Calculated properties

Calculations on a (0001)-oriented surface of Fe$_{6}$Ga (R$\bar{3}$m) (17.1 Å film) with r²SCAN+rVV10 (remark: doubtful: it includes the strain energy of another functional's geometry) yield a surface formation energy of 3.20 J/m^2. With PBEsol, we obtain for a (11$\bar{2}$0)-oriented surface of Fe$_{3}$Co$_{2}$Ni$_{2}$ (R3m) (6.2 Å film) a surface formation energy of 2.68 J/m^2. Calculations on a (100)-oriented surface of CaScTaIr$_{2}$ (I$\bar{4}$m2) (6.5 Å film) with MS-B86bl (remark: doubtful: it includes the strain energy of another functional's geometry) yield a surface formation energy of 1.62 J/m^2. With PBEsol, we obtain for the (110) surface of Ir5CuAl4 (P4/mmm) (4.2 Å film) a surface formation energy of 2.44 J/m^2. With SevenNet-0 (machine-learned potential), we obtain for a (100)-oriented surface of Co$_{3}$Ag$_{2}$Al (C2/m) (4.1 Å film) a surface formation energy of 1.55 J/m^2. Calculations on the (110) surface of WMoAl2 (P4mm) (11.4 Å film) with mBEEF (remark: doubtful: it includes the strain energy of another functional's geometry) yield a surface formation energy of 1.97 J/m^2. Calculations on a (100)-oriented surface of Fe3C-type Pt$_{3}$Si (11.0 Å film) with r2SCAN yield a surface formation energy of 1.75 J/m^2. Calculations on the (100) surface of Ti3Ga (Pmmn) (6.9 Å film) with HSE06 (remark: doubtful: it includes the strain energy of another functional's geometry) yield a surface formation energy of 2.16 J/m^2. Calculations on a (001)-oriented surface of Ti$_{2}$Cr$_{2}$C$_{3}$ (C2/m) (9.6 Å film) with LDA (remark: doubtful: it includes the strain energy of another functional's geometry) yield a surface formation energy of 3.00 J/m^2. With r2SCAN, we obtain for the (100) surface of ZrTiSi2 (Pmn21) (5.6 Å film) (remark: doubtful: it includes the strain energy of another functional's geometry) a surface formation energy of 1.89 J/m^2. With r²SCAN+SOC, we obtain for a (10$\bar{1}$0)-oriented surface of Y$_{2}$Rh$_{3}$Si (P6$_{3}$/mmc) (14.2 Å film) (remark: doubtful: it includes the strain energy of another functional's geometry) a surface formation energy of 1.75 J/m^2. With PBEsol, we obtain for a (0001)-oriented surface of YLuO$_{3}$ (R$\bar{3}$) (5.0 Å film) a surface formation energy of 1.44 J/m^2.